ZnTlInSnP4 (I-4)
functional: hybrid DFT (HSE06)
crystal density: 5.297 g/cc
mean NN distance: 2.469 Å
unit cell dimension a: 5.810 Å
lattice parameter c: 11.65 Å
mean bond length at the In site for 4-fold coordination: 2.545 Å
mean bond length at the Tl site for 4-fold coordination: 2.589 Å

MgO (R3m)
functional: DFT (r2SCAN)
crystal density: 2.828 g/cc
mean NN distance: 1.973 Å
unit cell dimension a: 3.266 Å
lattice parameter c: 38.44 Å
mean Mg-site bond distance (CN = 4): 1.975 Å
lab value: MgO (magnesia, Fm-3m): density 3.58 g/cm³

Sc2TiZn (P4/mmm)
functional: DFT (r2SCAN)
crystal density: 4.293 g/cc
mean NN distance: 2.942 Å
unit cell dimension a: 3.161 Å
lattice parameter c: 7.867 Å
mean Ti-site bond distance (CN = 12): 3.088 Å

Ca2Ga2O5 (Fmmm)
functional: hybrid DFT (HSE06)
crystal density: 4.520 g/cc
mean NN distance: 1.972 Å
unit cell dimension a: 7.704 Å
b: 7.882 Å
lattice parameter c: 14.50 Å
mean bond length at the Ga site for 4-fold coordination: 1.910 Å

ZnSnAs2 (P-4m2)
functional: DFT (r2SCAN)
crystal density: 5.490 g/cc
mean NN distance: 2.502 Å
unit cell dimension a: 4.161 Å
lattice parameter c: 5.835 Å
mean As-site bond distance (CN = 4): 2.544 Å
lab value: ZnSnAs2 (chalcopyrite, I-42d): density 5.53 g/cm³ (pycnometric)

InGa5BSb7 (R3m)
functional: DFT (r2SCAN)
crystal density: 5.583 g/cc
mean NN distance: 2.591 Å
unit cell dimension a: 4.296 Å
lattice parameter c: 74.06 Å
mean B-site bond distance (CN = 4): 2.497 Å

RbZnAs (P-6m2)
functional: hybrid DFT (HSE06)
crystal density: 4.332 g/cc
mean NN distance: 2.869 Å
unit cell dimension a: 4.253 Å
lattice parameter c: 5.525 Å
mean Rb-site bond distance (CN = 12): 3.696 Å

Ta2Nb2Au (C2/m)
functional: DFT (r2SCAN)
crystal density: 13.83 g/cc
mean NN distance: 2.826 Å
unit cell dimension a: 10.12 Å
b: 3.478 Å
lattice parameter c: 7.122 Å
cell angle beta (conventional cell): 134.5 °